{"formula": "rhombohedral W3Mo3Al2(10-10)", "sg": "R32", "case": "10.1 Å film", "xc": "HSE", "calculated energy gap [eV]": 0.00}
{"formula": "rhombohedral Na2Li2SrP2(11-20)", "sg": "R-3m", "case": "6.6 Å film", "xc": "HSE12s", "calculated energy gap [eV]": 1.21}